Simulation summary

Q: What does OFR2 give for HfTi2B6 [P6/mmm]?
A: The ΔHf is -1.0 eV/atom.

Q: What does MACE-MPA-0 (machine-learned potential) give for Mg4P2O [I4/mmm]?
A: The ΔHf is -1.2 eV/atom.